First-principles data

According to SevenNet-0 (machine-learned potential), the (110) surface of BiTaO4 [I41/amd] (10.5 Å film) has a specific surface energy of 0.6 J m-2.
At the r2SCAN meta-GGA level, a neutral Ag vacancy (V_Ag) in rock-salt AgCl (32-atom host supercell) shows an average outward displacement of the defect's nearest neighbors of 0.079 Å and a max. displacement of host atoms of 0.079 Å.